the reaction HCOOH* → HCO* + OH* on Ru(0001) precovered with 1.9 (Cp) per nm² (surface cell area 1.59 nm²) was studied in optB88-vdW//rev-vdW-DF2 (remark: the same calculation in rev-vdW-DF2 missed its lab check on clean surfaces' barriers; a reactant or product has no intact minimum; the clean surface's cell may differ in width), where its coverage-induced shift of the transition-state energy from its clean-surface value, both relative to the gas phase equals -0.13 eV. Within RPBE//rev-vdW-DF2, the reaction Mo((CH3)3CN)2(N(CH3)2)2* + O* → Mo((CH3)3CN)2(CH3NCH2)(N(CH3)2)* + OH* on Mo(110) precovered with 9.1 O per nm² (surface cell area 1.75 nm²) (remark: the clean surface's cell may differ in width) is found to have a coverage-induced shift of the transition-state energy from its clean-surface value, both relative to the gas phase of 2.75 eV.